DFT results

a-Al2O3-coated a-InGaZn4O7, added N atom (bonded to 3 Al at 1.85 to 1.91 Å and 1 Zn at 2.04 Å; 2.4 Å into the amorphous Al2O3 from the interface) at an O vacancy with 2 N in place of 2 O beside it (charge 0; 1.3 Å into the amorphous Al2O3 from the interface) in a stack / HSE06 ΔSCF (remark: atoms' shifts narrowly missed their lab check; one small model of the interface; includes a wider rearrangement of the stack; atoms move off their sites) / core-level N 1s binding energy (on a scale that puts the mean O 1s line of the amorphous Al2O3 at 531 eV, calibrated to one measured line of each element): 395.60 eV
ZrSi2 [Cmcm], Cu migration by the vacancy mechanism, on Si's site, paired with a vacancy of Si, axes c < a < b / DFT-r2SCAN (remark: this method missed its lab check) / activation energy of diffusion at a fixed vacancy concentration: 1.47 eV
reaction MoH2(EtCp)2* → MoH2(EtCp)* + (EtCp)* on Mo(110) precovered with 9.1 O per nm², simulation cell of 1.75 nm² in the surface plane / rev-vdW-DF2 (remark: this method missed its lab check on clean surfaces' barriers) / energy of the activated complex relative to the reactant in the gas phase: -3.34 eV / coverage-induced shift of the transition-state energy from its clean-surface value, both relative to the gas phase: 1.07 eV
hexagonal germanium dioxide, substitutional silicon on the germanium site paired with substitutional fluorine on the oxygen site, charge +1, C1 symmetry, local vibrational mode: the highest of 9 / DFT-r2SCAN (remark: may lie within the host's longitudinal optical band) / fraction of the mode's kinetic energy on an O atom 1.62 Å from the defect's Si (largest fraction among 3 such atoms): 0.29 / fraction of the mode's kinetic energy localized on the defect's Si atom: 0.24 / fractional contribution to the mode's kinetic energy from the 2nd largest contributor of 3 oxygen atoms 1.62 Å from the defect's silicon: 0.19 / fraction of the mode's kinetic energy on an O atom 1.62 Å from the defect's Si (3rd largest fraction among 3 such atoms): 0.14 / inclination to the c axis of the motion of the silicon atom in the defect: 14 °
V_O near the interfaces of a Hf0.5Zr0.5O2/SiO2 bilayer on Si(001), 4.6 Å into the amorphous Hf0.5Zr0.5O2 from interface 2, the first interface of SiO2 with Hf0.5Zr0.5O2, at a site bonded to 2 Hf + 1 Zr, Fermi level at the VBM of Si, against O2 molecules / DFT-r2SCAN (remark: one site in one model; not converged with the cell's size; a lower structure may be missing; not checked against measurements) / formation energy, charge state +2: 4.32 eV
interface-adjacent O interstitial in the Al2O3/Al0.25Ga0.75N(0001) heterostructure, 5.9 Å into the Al0.25Ga0.75N from interface 1, the Ga face, (0001), of Al0.25Ga0.75N against Al2O3, bonded to 1 Al + 3 Ga at charge +2, bonded to 1 Al + 2 Ga at charge -2 / HISS (remark: one site in one model; a metastable level in HSE06; the same calculation in HSE06 missed its lab check) / defect transition level (0/-1) above EV of Al0.25Ga0.75N: 4.02 eV
(001) slab in vacuum with 2 cation layers cleaved from bulk α-PbO2-type TiO2 (space group Pbcn), clean slab, indexed to a 4.5 × 5.5 × 4.9 Å bulk cell / one-shot HSE06 on r²SCAN+rVV10 orbitals and geometries (remark: not checked against measurements; the film left that phase as it relaxed, and what it became depends on the search; the k-mesh can miss a band edge) / IP (average of both sides): 9.68 eV
rock-salt MgO with 2 Al in place of Mg and 2 Li in place of Mg in a 16 f.u. cell, lowest-energy configuration found, zero stress, space group P4/mmm, pseudocubic axes with a ≤ b ≤ c / PBEsol on r²SCAN+rVV10 geometries (remark: not checked against measurements) / average BEC of Mg along a: 1.94 e / avg. Mg Born effective charge (BEC, bb component): 1.96 e / site-averaged BEC of Mg along c: 1.96 e / average BEC of Li along a: 1.05 e / avg. Li Born effective charge (BEC, bb component): 1.13 e / site-averaged BEC of Li along c: 1.13 e
substitutional indium on an molybdenum site in a-Mo2C, site average / DFT-r2SCAN (remark: not checked against measurements; a learned potential made the glass; sites were chosen for an easy hop of the host's atom) / attractive interaction energy with a neighbouring Mo vacancy (negative if repulsive): 0.52 eV
As_Ga substitutional defect near the HfO2/GaAs(110) interface, d = 7.1 Å from interface 2 into GaAs, bottom (110) face of GaAs facing HfO2, 4-fold As coordination / DFT-HSE06 (remark: one site in one model) / net magnetic moment (spin only) in charge state -2: 0.00 μB / As–Ga bond length, the shortest bond of the As atom, in charge state -2: 2.459 Å / atomic charge of As in the intrinsic atomic orbital basis, charge state -2: 0.04 e
β-Si3N4(0001) covered with NH2 (6.0 nm⁻²) and NH (6.0 nm⁻²), band of the free N-H stretch of hydrogen-bonded NH2 bonded to Hf and Si (the higher in wavenumber of 2 such; one mode per cell) at the reacting site before the step N-H* + N-Hf(NH2)3* → (N)2Hf(NH2)2* + NH3 (earlier: HfCl4 binds at N-H and loses Cl as HCl, then NH3 replaces the grafted group's Cl with NH2, releasing HCl (three times)), lateral cell size 1.5 nm² / r²SCAN+rVV10 / mean bond length ⟨r⟩ of the stretching bonds: 1.011 Å / interatomic force constant along the bond axis, from the Cartesian Hessian: 41.7 eV/Å²
monoclinic hafnium oxide [P2_1/c], hydrogen interstitial paired with substitutional tantalum on the hafnium site, q = -1, S = 1/2, approximately C1 symmetry / DFT-HSE06 / summed spin population Σρ(H): 0.00 electrons / summed spin population Σρ(Hf): 0.06 electrons / summed spin population Σρ(O): 0.23 electrons / summed spin population Σρ(Ta): 0.71 electrons